Simulation summary

compound, space group, case, lab value, method, remark, result
"amorphous mixed oxide of indium, gallium and zinc in the atomic proportions 3:1:2", -, "Ga atom (neighbours O at 1.87, 1.92, 1.96 and 2.02 Å; H at 1.73 Å; nearest metal In at 3.03 Å; 1.73 Å from the defect) at interstitial H (charge -1; as H on metal; nearest metals Ga at 1.7 Å, In at 1.9 Å, In at 2.3 Å, Zn at 3.2 Å and Ga at 3.5 Å)", -, r2SCAN, such values missed their lab check; a learned potential made the glass; usually not the lowest form at this charge, quadrupole coupling C_Q of ⁷¹Ga 12.3 MHz; field-gradient asymmetry η 0.73
baddeleyite-type hafnium oxide, -, "complex of a Cu interstitial and Sc incorporated on the Hf sublattice, spin state with total moment 0 μB for defect charge 0 and 1 μB for defect charge -1, metastable form of the defect at charge 0", -, HSE06, "one charge is never the lowest (negative U); from an extrapolated curve; such barriers missed their lab check, and real ones can be far lower", classical capture barrier from the configuration-coordinate curves (electron capture at charge 0) 0.07 eV; Marcus capture barrier (electron capture at charge 0) 0.07 eV
a single Ta adatom on monolayer 1T-HfS2, -, -, -, transition-state theory on HSE06//r2SCAN+rVV10 with r2SCAN+rVV10's prefactor, the same calculation in r2SCAN+rVV10 missed its lab check on barriers, rate per path of hopping in the easiest direction (25 °C) 1.4e-06 s⁻¹; rate per path of hopping in the easiest direction (100 °C) 0.0072 s⁻¹; rate per path of hopping in the easiest direction (250 °C) 120 s⁻¹; rate per path of hopping in the easiest direction (400 °C) 27000 s⁻¹
amorphous In-Ga-O with In:Ga = 1:2, -, "O atom (bonded to 2 In and 1 Ga at 1.81 to 2.10 Å), defect-free quenched configuration #8", -, r2SCAN with semicore states, such values missed their lab check; a learned potential made the glass, quadrupole coupling C_Q of ¹⁷O 4.90 MHz
"α-quartz SiO2(10-10) with 7.6 vicinal silanols per nm², after replacing 2.3 OH per nm² by Cl", -, "reaction OH(surface) + 1/2 Cl2(g) → Cl(surface) + 1/2 O2(g) + 1/2 H2(g), simulation cell with a 1.31 nm² cross-section parallel to the surface", -, r2SCAN+rVV10, not checked against measurements, mean reaction energy (from zero up to this coverage) 1.98 eV
vacuum-separated ZrO₂ (011) slab containing 8 cation planes and constructed from the non-centrosymmetric orthorhombic structure (space group Pca2_1), -, "clean slab at -1.5% equibiaxial strain, polar axis along [001]", -, PBEsol on r2SCAN+rVV10 geometries, not checked against measurements; it may have no barrier to the lower form; only metastable, vacuum level at the polarization's positive face minus that at its negative face -1.60 eV
diamond-cubic Ge, Fd-3m, "Mn on Ge's site, at the measured lattice, charge -1, spin 2, about Cs symmetry, nucleus: Ge with 3 Ge at 2.43 to 2.45 Å and 1 Mn at 2.50 Å, 2.5 Å from the atom with the most spin", -, HSE06, -, net spin on the atom (in its Voronoi cell) -0.191 electrons; net s spin on the atom (in its PAW sphere) -0.018 electrons; net p spin on the atom (in its PAW sphere) -0.134 electrons; net d spin on the atom (in its PAW sphere) 0.007 electrons
H-terminated 4H-SiC(0001̄) (one H per top C) with 6.1 H per nm² replaced by I, -, "removal of one surface atom as SiI4(g), simulation cell with a 0.98 nm² cross-section parallel to the surface", -, rev-vdW-DF2//r2SCAN+rVV10, not checked against measurements; an upper bound; on the hexagonally stacked one of this polytype's two terraces, "removal energy (at the easiest site found, with any ligands taken from the surface) 4.16 eV"
substitutional F at the O site in a-InGaZnO with In:Ga:Zn = 2:1:3, -, "at a host O position coordinated by Ga (1.84 Å), Zn (2.00 Å), Ga (2.15 Å) and In (2.18 Å) before substitution", -, HSE06 (relaxed in HSE06), a learned potential made the glass; not checked against measurements; one site in one model, "Fermi level, counted upwards from the conduction band minimum, at which the ion takes two electrons and parts into a neutral O vacancy and a distant ion (charge +1) 0.50 eV"
In substituting for Si near the interface between HfO₂ and Si(001), -, "in the silicon, 3.0 Å away from interface 1 with HfO₂, top (001) face", -, r2SCAN, one site in one model; the same calculation in HSE06 missed its lab check, transition level above valence band of Si (0/-1) 0.22 eV
anation of [Ce(H₂O)₈]³⁺ by H₂PO₂⁻ in aqueous medium to yield [Ce(H₂PO₂)(H₂O)₇]²⁺ and H₂O, -, "ligand, in any protonation state: hypophosphite", -, ωB97M-V/C-PCM//B3LYP-D4 with no outer waters, the same calculation in ωB97M-V/SMD missed its lab check, log10 of the binding constant at 25 °C 13.6
transfer of one chlorine atom from adsorbed Al(N(CH₃)₂)Cl₂ to the Al/Ru-terminated RuAl(110) surface leaving adsorbed Al(N(CH₃)₂)Cl, -, -, -, optB88-vdW//rev-vdW-DF2, the same calculation in rev-vdW-DF2 missed its lab check, activation barrier from the adsorbed reactant 0.13 eV; energy of the transition state relative to the gas-phase reactant -2.48 eV
"SiGe:Be (F-43m, N_Be = 7.3×10²⁰ cm⁻³, 3.12% of Ge sites)", -, "ordered alloy, neutral dopants in a periodic supercell, undoped r2SCAN lattice parameters, without SOC", -, r2SCAN, not checked against measurements, number of free holes per dopant 2
hydroxylated (0001) slab of hexagonal La₂O₃ (OH coverage: 10.0 nm⁻²), -, "C atom (in C6H18N3Zr; bonded to 3 H and N; one of 6 alike) of the adsorbed product of the step O-H* + Zr(NMe2)4 → O-Zr(NMe2)3* + HNMe2, θ = 0.83 nm⁻²", -, HSE06 ΔSCF on r2SCAN+rVV10 geometries, "its lab check passed, but had no case like this; one of several forms of this termination; the surface is metastable, as it has a lower form; the product may have lower forms; a little less sure, as it converged slowly", "core-level C 1s binding energy (from the vacuum level of the adsorbate-free surface, calibrated to one measured line) 288.98 eV"
an N dangling bond (backed by two Ga and one Al) near the interface of Si3N4 on the polar faces of Al0.25Ga0.75N, -, "0.8 Å into the Al0.25Ga0.75N from interface 2, the N face, (000-1), of Al0.25Ga0.75N against Si3N4, total charge 0, reaction: N-H → bare N + H on a nearby anion", -, r2SCAN, one path at one site in one model; not checked against measurements, forward barrier 1.72 eV; reverse barrier 0.84 eV; reaction energy (final less initial state) 0.88 eV
wurtzite aluminum nitride, P6₃mc, "W incorporated on the Al sublattice, charge 0, spin 3/2, about Cs symmetry, nucleus: Al with 4 N at 1.88 to 1.90 Å, 3.2 Å from the atom with the most spin", -, r2SCAN on HSE06 geometries, the ground state is unsure; the isotropic part lacks core polarization, isotropic ²⁷Al hyperfine coupling a 7.02 MHz; axial ²⁷Al hyperfine coupling b (A∥ = a + 2b) 0.42 MHz
Ia-3 In₂O₃ with 4.8×10²⁰ Cl atoms/cm³ occupying 1.04% of the O positions, -, "neutral dopants in a periodic supercell, undoped r2SCAN lattice parameters, without SOC", -, TASK on r2SCAN geometries, not checked against measurements, "band velocity relative to the undoped band's (corrected for the array's band folding, at the Fermi surface) 1; spectral weight kept by the unfolded band (at the Fermi surface) 99 %; share of the band on Cl (at the Fermi surface) 0.5 %; share of the band on the replaced atom before doping (at the Fermi surface) 0.4 %"
homogeneous gas-phase protolytic reaction between Hf(CH₃O)₃F and CH₃OH producing Hf(CH₃O)₄ and HF, -, -, -, ωB97X-D3(BJ), -, Hf-O distance (new bond in the first product) 1.93 Å; Hf-O Mayer bond order (new bond in the first product) 0.98; Hirshfeld charge on the Hf in the first product 0.88 e; H-F distance (new bond in the second product) 0.93 Å; H-F Mayer bond order (new bond in the second product) 0.97
"Ge-substituted 2H-MoSe₂ (P63/mmc, 2.08% of Se replaced, N_Ge = 6.7×10²⁰ cm⁻³)", -, "bulk layered material, ordered neutral dopants, lattice constants fixed at pristine r2SCAN+rVV10 values, SOC neglected", -, LAK on r2SCAN+rVV10 geometries, not checked against measurements, shift on doping of the lowest level into which the conduction band edge splits -0.031 eV; spectral weight of the lowest level into which the conduction band edge splits 40 %; shift on doping of the second-lowest level into which the conduction band edge splits 0.040 eV; spectral weight of the second-lowest level into which the conduction band edge splits 47 %; shift on doping of the third-lowest level into which the conduction band edge splits 0.104 eV; spectral weight of the third-lowest level into which the conduction band edge splits 9 %
an O vacancy near the interface of amorphous Al2O3 on monolayer WSe2, -, "2.1 Å into the amorphous Al2O3 from interface 2, at a site bonded to 3 Al", -, TASK, one site in one model; a metastable level in HSE06; not converged with the cell's size; a lower structure may be missing; the same calculation in HSE06 missed its lab check, transition level above valence band of monolayer WSe2 (+2/+1) 0.40 eV
gaseous Y(OH)2, -, name: dihydroxoyttrium, -, G0W0@ωB97X-D3(BJ)//ωB97X-D3(BJ), not checked against measurements, "binding energy of occupied level 7 (counted from the highest, with levels of like energy grouped) 29.1 eV; binding energy of occupied level 8 (counted from the highest, with levels of like energy grouped) 32.9 eV; binding energy of occupied level 9 (counted from the highest, with levels of like energy grouped) 33.4 eV"
cubic cobalt, Fm3̄m, "(1 0 0) slab, reconstruction not included", "Co (fcc, Fm-3m): work function 5 eV", r2SCAN+rVV10 on rescaled PBEsol geometries, not checked against measurements, work function 4.45 eV
hexagonal zirconium, P6₃/mmc, "Au diffusing by the vacancy mechanism, substitutional on the Zr site, paired with V_Zr", -, RPBE on r2SCAN geometries, not checked against measurements, migration barrier (within the (001) plane) 0.77 eV; upper bound on the migration barrier (in all three dimensions) 0.88 eV; top of the highest hop in which the guest moves (above the lowest guest-vacancy pair) 0.77 eV; solute-vacancy binding energy (positive if they attract) 0.12 eV
cubic gallium phosphide, -, "As incorporated on the Ga sublattice, charge -1, spin 1/2, about C3v symmetry, nucleus: P with 4 Ga at 2.36 to 2.37 Å, 3.68 Å from the atom with the most spin, mean of 3 alike", -, HSE06, the isotropic part lacks core polarization, principal ³¹P hyperfine value (smallest in size) 22.7 MHz; principal ³¹P hyperfine value (middle in size) 23.5 MHz; principal ³¹P hyperfine value (largest in size) 27.9 MHz